Simulation summary

Ir3Ni (P4/mmm), (110) surface, 7.6 Å film by HISS → E_vac − E_F 5.59 eV
Fe3S (I-4, #82) by PBEsol → mean atomic volume 10.6 Å^3/atom
In5PAs4 (110) surface (I4/mmm, #139), 11.2 Å thick film by optPBE-vdW → E_vac − E_F 4.74 eV
Pd2Te (001) surface (I4/mmm, #139), 16.5 Å thick film by rev-vdW-DF2 → E_vac − E_F 4.51 eV
Zn2PbCs2S4 (C2/m, #12) by r2SCAN → average electron effective mass 0.50 mₑ
MoTi2C3 (Pnma, #62) by PBEsol → density of states within about 0.4 eV of the Fermi energy 0.352 states/eV per atom, arithmetic mean of the Voigt and Reuss shear moduli 212.1 GPa, modulus of elasticity (Hill average) 514.8 GPa, Poisson's ratio (Voigt–Reuss–Hill average) 0.214, v_L (polycrystal) 9.575 km/s, aggregate shear-wave velocity V_S 5.777 km/s
GaInAg2Y4 (R-3m, #166) by PBEsol → bulk modulus K 73 GPa
Ga7PAs4Sb2 (Imm2), Ge substituting for As (site 4 of 4), 1 in 8 by HSE06 → computed largest eigenvalue gap in the neighborhood of the Fermi level 0.800 eV, computed ε(lowest unoccupied) − ε(highest occupied) 0.000 eV
ilmenite-type MgSiO3, point defect Zr_{Mg}, sublattice concentration 1/8 by PBEsol → net spin magnetic moment per cell 2 Bohr magnetons, largest local magnetic moment (spin contribution) 0.864 Bohr magnetons
Cd2P2O7 (P-1, #2), point defect v_{O}^× (site 5 of 7), 44-atom host supercell by r2SCAN+D3(BJ)-ATM → computed largest eigenvalue gap in the neighborhood of the Fermi level 3.022 eV, computed ε(lowest unoccupied) − ε(highest occupied) 3.022 eV
In8Mg3Ca3 (C2/m, #12), point defect O_{i}^×, 28-atom host supercell by HSE06 → density of states within about 0.4 eV of the Fermi energy 0.268 states/eV per atom
ScCsS2 (R3m, #160) by mTASK → computed largest eigenvalue gap in the neighborhood of the Fermi level 3.286 eV, computed ε(lowest unoccupied) − ε(highest occupied) 3.286 eV
PuSb (Fm-3m), (001) surface, 15.3 Å film by PBEsol+SOC → E_vac − E_F 3.95 eV
Ta3Zr2Si4 (010) surface (P21/c, #14), 13.6 Å thick film by HSE06 (remark: doubtful: it includes the strain energy of another functional's geometry) → γ_surf 2.72 J/m2
BiSbSe3 (Pmn21), sheet, 2 layers by SG4 → average electron effective mass 0.18 mₑ
gamma-CuI (110) surface (F-43m, #216), 10.5 Å thick film by HSE06 → E_vac − E_CBM 2.67 eV [expt.: CuI (F-43m): electron affinity = 3 eV]
InSbSSe2, neutral Se-on-In antisite in a sheet, 35-atom cell by r2SCAN (remark: doubtful) → E_vac − E_CBM 4.65 eV
Ni2Co3Si5 (P4/mmm, #123) by HSE06 → density of states within about 0.2 eV of the Fermi energy 0.363 states/eV per atom
PtCaAs (P-6m2, #187), point defect Pt_{As}^× (site 2 of 2), 36-atom host supercell by HISS (remark: doubtful) → density of states within about 0.4 eV of the Fermi energy 0.329 states/eV per atom
Pt2WGe3 (Pmc21, #26) by HSE06 → density of states within about 0.4 eV of the Fermi energy 0.176 states/eV per atom
K2NiF4-type SnBa2O4, point defect S_{O} (next to 2 Sn), sublattice concentration 1/20 by PBEsol → computed largest eigenvalue gap in the neighborhood of the Fermi level 2.415 eV, computed ε(lowest unoccupied) − ε(highest occupied) 2.415 eV
Y5ZrSb6 (C2/m), neutral Sb vacancy (site 2 of 2), 36-atom cell by PBEsol → density of states within about 0.4 eV of the Fermi energy 0.354 states/eV per atom
Mg4Y3Cu2, (001) film, about 8 Å thick (on the ordered crystal's own axes) by PBEsol → a 3.546 Å, lattice constant b 15.46 Å, avg. NN distance r_NN 2.817 Å, vertical height h between the lowest and highest atoms 5.434 Å
Al5Au7 (C2/m, #12), point defect Hg_{Al} (12-fold site), sublattice concentration 1/15 by PBEsol → ΔE_sub 1.13 eV